Within r2SCAN+rVV10, lithium fluoride (Li7F) in #129 is found to have a mean atomic volume of 17.2 Å³ per atom.

RuOsO2Br4 in #12 was studied in optB86b-vdW, where its mean atomic volume equals 20.8 Å³ per atom.

ArAs2 in #194 was studied in HSE06, where its calculated min. direct gap equals 2.77 eV.

Within r²SCAN, ThRhGa in P-62m is found to have an intrinsic resistivity at 300 K of 49.8 micro-ohm cm.